Computed values

crystal & space group & system & theory & remark & result & lab value \\
\hline
Ca2Rh4InSb3 & C222, orthorhombic & Pb_Sb (4-fold site), substitution level 1/9 & AM05 & - & density of states within about 0.4 eV of the Fermi energy 0.611 states/eV per atom & - \\
hexagonal YGaO3 & P63cm & - & DFT (LDA) & doubtful: it includes the strain energy of another functional's geometry & enthalpy of formation -3.24 eV per atom & - \\
AuTlBr4 & C2/m, monoclinic & - & DFT (r2SCAN) & doubtful & hole effective mass m_h* harmonically averaged over directions 1.228 mₑ & - \\
Hf3RuZn2 & P4/mmm, tetragonal & (1 1 0) face, 4.6 Å thick & MACE-MPA-0 (machine-learned potential) & - & surface energy σ 1.62 J m-2 & - \\
Ba3InSe4Cl & I4/mcm & - & DD-PBE0 & - & calculated largest gap near E_F 3.575 eV; calculated energy gap between occupied and unoccupied states 3.575 eV & - \\
ordered LaSe0.8S0.2 & I4/mmm, tetragonal & (1 0 0) face, 6.3 Å thick & DFT (r2SCAN) & - & surface energy σ 0.95 J m-2 & - \\
MnAgAl2 & P4/mmm & neutral Mn-on-Ag antisite, 32-atom cell, from the pure elements & r2SCAN+rVV10 & - & defect formation enthalpy ΔH_f -0.09 eV & - \\
lithium niobite (LiNbO2) & - & As_Li, substitution level 1/8 & PBEsol+DMFT & - & largest long-lived d-shell local moment in the paramagnetic state 0.048 Bohr magnetons; maximum short-time (τ = 0) d-shell moment 1.518 Bohr magnetons & - \\
ordered ZrTa0.5Nb1.5N3 & Pm, monoclinic & C_N (next to 3 Nb and 3 Zr), substitution level 1/12 & hybrid DFT (HSE06) & - & density of states within about 0.4 eV of the Fermi energy 0.269 states/eV per atom & - \\
MoNi2Zn & P4/mmm & (110) surface, 7.4 Å film & hybrid DFT (HSE06) & - & workfunction 4.33 eV & - \\
LaYAuSi3 & Fmmm, orthorhombic & Cd_Au, substitution level 1/4 & HISS & - & density of states within about 0.4 eV of the Fermi energy 0.267 states/eV per atom & - \\
ordered Sn0.6Ge0.1Si0.3 & R3m, rhombohedral & V_Sn⁰ (site 1 of 6), cell size N_atoms = 30 & DFT (r2SCAN) & doubtful: a label or description may not fit the structure that was computed & mean outward NN displacement Δr around the defect -0.811 Å & - \\
ordered Ba0.75Sr0.25PtIn2 & Cm, monoclinic & - & SevenNet-l3i5 (machine-learned potential) & - & cell volume per atom 27.4 Å^3/atom & - \\
Ti3Sn & Pm-3m, cubic & Cr_Sn, substitution level 1/8 & optB86b-vdW & doubtful: it includes the strain energy of another functional's geometry & substitution energy 1.49 eV & - \\
SrIrIn4 & Pmma, orthorhombic & - & r2SCAN+rVV10 & - & density of states within about 0.4 eV of the Fermi energy 0.284 states/eV per atom & - \\
La3P2S & P-3m1 & (11-20) surface, 10.5 Å film & MACE-MPA-0 (machine-learned potential) & - & surface energy σ 1.15 J m-2 & - \\
SnZnS2 & - & In_Zn in a sheet, substitution level 1/8 & r2SCAN+D3(BJ)-ATM & doubtful & CBM depth below vacuum 4.63 eV & - \\
B8 baria & - & (10-10) face, 16.2 Å thick & hybrid DFT (HSE06) & doubtful & CBM depth below vacuum 0.63 eV & BaO (Fm-3m): electron affinity = 1 eV (single crystal, approximate value, optical) \\
Ir2Al8Ge & C2/m, monoclinic & (0 1 0) face, 21.4 Å thick & hybrid DFT (HSE06) & - & density of states within about 0.2 eV of the Fermi energy 0.253 states/eV per atom & - \\
ordered Hf0.25Zr0.75CoNiZn & P-43m, cubic & - & DFT (r2SCAN) & - & enthalpy of formation -0.27 eV per atom & - \\
BaTeSe2 & C2/c, monoclinic & (0 0 1) face, 14.4 Å thick & DFT (PBEsol) & - & calculated minimum direct energy gap 0.489 eV & - \\
chromium(III) phosphide (CrP) & - & thin film exposing the (100) face, ca. 9 Å thick, outermost chromium exchanged for molybdenum & hybrid DFT (HSE06) & - & density of states within about 0.2 eV of the Fermi energy 0.413 states/eV per atom & - \\
Pd9ZnBi2 & P4/mmm, tetragonal & Pd_Bi⁰, relative to the pure elements, supercell of 24 atoms & rMS-RPBEl & doubtful: it includes the strain energy of another functional's geometry & defect formation enthalpy ΔH_f 1.44 eV & - \\
Sr3Ag8In3 & C2/m, monoclinic & V_In⁰ (next to 6 Ag and 2 In), cell size N_atoms = 28 & r2SCAN+SOC & - & density of states within about 0.4 eV of the Fermi energy 0.417 states/eV per atom & - \\
cobalt sulfoantimonide (CoSbS) & P21/c, monoclinic & - & revTPSS & doubtful: it includes the strain energy of another functional's geometry & enthalpy of formation -0.38 eV per atom & - \\
Nb3W2Mo & P4mm, tetragonal & (1 1 0) face, 4.5 Å thick & hybrid DFT (HSE06) & - & calculated VBM–CBM gap 0.00 eV & - \\
Ta4PdIr11 & P4/mmm, tetragonal & middle dopant–dopant configuration & MACE-MPA-0 (machine-learned potential) & - & E_int of the pair (< 0 for attraction) 0.028 eV & - \\
LiCdPSe4 & I-4, tetragonal & (1 0 0) face, 6.2 Å thick & MGGAC & - & IP 6.60 eV & - \\
InPd4Sb3 & Imm2, orthorhombic & (0 1 0) face, 5.6 Å thick & hybrid DFT (HSE06) & - & workfunction 4.80 eV & - \\
Mo2Cr & P-3m1, trigonal & (0001) face, 13.2 Å thick & DFT (r2SCAN) & - & average nearest-neighbor distance 2.529 Å; vertical distance between the film's topmost and bottommost nuclei 11.93 Å; shortest interatomic distance 2.443 Å & - \\
Ta3VW2 & P4/mmm, tetragonal & - & DFT (PBEsol) & - & cell volume per atom 16.2 Å^3/atom & - \\
TiTaAl2 & P4/mmm, tetragonal & - & r2SCAN+D3(BJ) & - & density of states within about 0.4 eV of the Fermi energy 0.548 states/eV per atom & - \\